First-principles data

compound & symmetry & functional & result \\
\hline
Cs3Rb2KAs2 & P3m1 & r2SCAN+rVV10 & electrons per atom (filled shells, As 4s) 1.8; band centre from the valence band top (filled shells, As 4s) -8.40 eV; electrons per atom (filled shells, As 4p) 4.8; band centre from the valence band top (filled shells, As 4p) -0.42 eV \\
CoS & P4/m & r²SCAN & electrons per atom (filled shells, Co 3d) 7.5; band centre from the valence band top (filled shells, Co 3d) -2.53 eV; electrons per atom (filled shells, S 3p) 4.8; band centre from the valence band top (filled shells, S 3p) -3.96 eV \\
triclinic C36H26Cd2Cl4N8 & P-1, No. 2 & r2SCAN+rVV10 & electrons per atom (filled shells, Cd 4d) 10; band centre from the valence band top (filled shells, Cd 4d) -7.30 eV; electrons per atom (filled shells, C 2p) 2.7; band centre from the valence band top (filled shells, C 2p) -5.49 eV; electrons per atom (filled shells, N 2p) 3.4; band centre from the valence band top (filled shells, N 2p) -5.15 eV \\
RbY(TeO3)2 & Pnma & r²SCAN & electrons per atom (filled shells, Te 5p) 2.0; band centre from the valence band top (filled shells, Te 5p) -4.03 eV; electrons per atom (filled shells, O 2p) 5.0; band centre from the valence band top (filled shells, O 2p) -2.26 eV \\
tetragonal intermetallic Ta5Mo4Pd & P4/mmm, No. 123 & r²SCAN & electrons per atom (filled shells, Ta 5d) 3.8; band centre from the Fermi level (filled shells, Ta 5d) -2.37 eV; electrons per atom (filled shells, Mo 4d) 5.4; band centre from the Fermi level (filled shells, Mo 4d) -2.17 eV; electrons per atom (filled shells, Pd 4d) 9.1; band centre from the Fermi level (filled shells, Pd 4d) -4.24 eV \\
Cd2VO3(PO4) & Cm & r²SCAN & electrons per atom (filled shells, Cd 4d) 9.9; band centre from the valence band top (filled shells, Cd 4d) -6.08 eV; electrons per atom (filled shells, V 3d) 2.9; band centre from the valence band top (filled shells, V 3d) -3.35 eV; electrons per atom (filled shells, P 3p) 1.0; band centre from the valence band top (filled shells, P 3p) -4.98 eV \\
monoclinic C8H10N4NiO6 & P21/c, No. 14 & r2SCAN+rVV10 & electrons per atom (filled shells, N 2p) 3.4; band centre from the valence band top (filled shells, N 2p) -5.68 eV; electrons per atom (filled shells, H 1s) 0.5; band centre from the valence band top (filled shells, H 1s) -7.40 eV \\
monoclinic barium bismuth magnesium fluoride BaBiMgF7 & P21/c, No. 14 & r²SCAN & electrons per atom (filled shells, Ba 5p) 6.0; band centre from the valence band top (filled shells, Ba 5p) -9.27 eV; electrons per atom (filled shells, Bi 6s) 1.9; band centre from the valence band top (filled shells, Bi 6s) -6.85 eV; electrons per atom (filled shells, Bi 6p) 1.0; band centre from the valence band top (filled shells, Bi 6p) -3.80 eV \\
hexagonal francium europium oxide FrEuO2 & P63/mmc, No. 194 & r²SCAN & electrons per atom (filled shells, Eu 5d) 1.2; band centre from the valence band top (filled shells, Eu 5d) -2.52 eV; electrons per atom (filled shells, Eu 4f) 6.3; band centre from the valence band top (filled shells, Eu 4f) -1.14 eV; electrons per atom (filled shells, O 2p) 5.0; band centre from the valence band top (filled shells, O 2p) -2.06 eV \\
orthorhombic lanthanum boride LaB & Cmcm, No. 63 & r2SCAN+rVV10 & electrons per atom (filled shells, La 5d) 2.1; band centre from the Fermi level (filled shells, La 5d) -1.66 eV; electrons per atom (filled shells, La 4f) 0.1; band centre from the Fermi level (filled shells, La 4f) -1.65 eV; electrons per atom (filled shells, B 2p) 2.3; band centre from the Fermi level (filled shells, B 2p) -3.32 eV \\
rhombohedral intermetallic MnGa & R-3m, No. 166 & r²SCAN & electrons per atom (filled shells, Mn 3d) 5.7; band centre from the Fermi level (filled shells, Mn 3d) -2.53 eV; electrons per atom (filled shells, Ga 4s) 1.2; band centre from the Fermi level (filled shells, Ga 4s) -6.64 eV; electrons per atom (filled shells, Ga 4p) 2.4; band centre from the Fermi level (filled shells, Ga 4p) -3.80 eV \\
rhombohedral nickel hafnium tin oxide Ni2HfSnO6 & R3, No. 146 & r2SCAN+U & electrons per atom (filled shells, Sn 5p) 0.9; band centre from the valence band top (filled shells, Sn 5p) -4.47 eV; electrons per atom (filled shells, O 2p) 5.1; band centre from the valence band top (filled shells, O 2p) -2.80 eV \\
CuIn3Se5 & P1 & r2SCAN+rVV10 & electrons per atom (filled shells, Cu 3d) 9.8; band centre from the valence band top (filled shells, Cu 3d) -1.45 eV; electrons per atom (filled shells, In 5s) 1.0; band centre from the valence band top (filled shells, In 5s) -6.43 eV; electrons per atom (filled shells, In 5p) 1.6; electrons per atom (filled shells, Se 4p) 4.5 \\
monoclinic Mn2ZrF8·6H2O & C2/c, No. 15 & r2SCAN+U+rVV10 & electrons per atom (filled shells, Mn 3d) 5.1; band centre from the valence band top (filled shells, Mn 3d) -1.79 eV; electrons per atom (filled shells, Zr 4d) 1.5; band centre from the valence band top (filled shells, Zr 4d) -5.36 eV; electrons per atom (filled shells, O 2p) 5.1; band centre from the valence band top (filled shells, O 2p) -4.95 eV \\
rhombohedral La8As3P3N & R-3m, No. 166 & r2SCAN+rVV10 & electrons per atom (filled shells, As 4p) 3.8; band centre from the Fermi level (filled shells, As 4p) -2.24 eV; electrons per atom (filled shells, P 3p) 3.8; band centre from the Fermi level (filled shells, P 3p) -2.39 eV; electrons per atom (filled shells, N 2p) 4.0; band centre from the Fermi level (filled shells, N 2p) -2.79 eV \\
tetragonal intermetallic TaRhPdPt & I-4m2, No. 119 & r²SCAN & electrons per atom (filled shells, Pt 5d) 8.8; band centre from the Fermi level (filled shells, Pt 5d) -3.87 eV \\